Computed values

At the RPBE//r2SCAN+rVV10 level, the reaction O-MoCl4* + H2O2 → O-MoCl3(OOH)* + HCl (co-reactant's ligand exchange; following O-H* + MoCl5 → O-MoCl4* + HCl; the grafted Mo is bonded to one O of the surface) on α-cristobalite SiO₂(101) with 4.9 single Si-OH groups per nm² (1.63 nm² simulation cell) (remark: not checked against measurements) shows a pre-reaction adsorption energy, negative when bound of -0.22 eV and an energy of reaction from isolated reactants to isolated products, at the best site identified of -0.05 eV.